Simulation summary

At the r2SCAN+rVV10 with HSE06 band edges level, Mg on Na's site in Na3DyCl6 (space group P21/c) (site 2a at 0 0 0) (remark: further charges may be stable) shows a zero-phonon line energy E$_{ZPL}$ for capture of a hole by the defect with charge 0 of 5.36 eV, a lattice reorganization energy λ (h⁺ capture, initial q = 0) of 0.93 eV, a mean energy of the phonons coupled to hole capture by a centre of charge 0 of 28 meV, a lower bound on the HR factor for hole capture at charge 0 of 32.7, a classical hole capture barrier (q = 0) of 5.31 eV and a PL band maximum ħω_max for radiative capture of a VBM hole in charge state 0 of 4.43 eV. At the r2SCAN+rVV10 with HSE06 band edges level, Li on Cd's site in CdSnSbP (space group Cc) shows a (0/-1) level relative to the valence band maximum of 0.02 eV and a (0/-1) level's depth below the conduction band minimum of 0.57 eV.